Calculated properties

delafossite YCuO2 (R-3m, #166) was studied in r2SCAN, where its m_e* equals 0.68 m_e.
Within PET-OMAD-S (machine-learned potential), Ga2AlN3 (I-4m2, #119) is found to have a mean phonon thermal conductivity κ_ph at a temperature of 300 K of 103.6 W m⁻¹ K⁻¹, a κ_lat ⊥ c at 300 K of 115.0 W m⁻¹ K⁻¹ and a direction-averaged lattice contribution to the thermal conductivity at 300 K with every element isotopically pure of 112.5 W m⁻¹ K⁻¹.
Ti2ScN (P63/mmc, #194) was studied in PBE, where its N(E) within ~0.2 eV of E_F equals 1.099 states/eV per atom.
Within PBEsol, delafossite silver indium oxide (+1.2% (0001) biaxial strain) is found to have a strain component in the direction normal to (0001) of -0.684 %.
Within LDA, Hf2CN (P-6m2) is found to have a volume per atom of 11.6 Å3/atom.
infinite-layer CaCuO2 (at p = 10 GPa) was studied in r2SCAN, where its volume per atom equals 10.9 Å3/atom.
Within PBE, β′-AuZn (ε_[111] = +0.5%, uniaxial) is found to have a frequency of the lowest Γ-point optical mode (negative values denote imaginary frequencies) of 151.9 1/cm.
Within r2SCAN, tungsten (-1% (111) biaxial strain) is found to have an electrical resistivity at 300 K of 4.8 μΩ-cm. Experiment gives unstrained W (Im-3m) a resistivity of 5.49 μΩ cm (conductivity).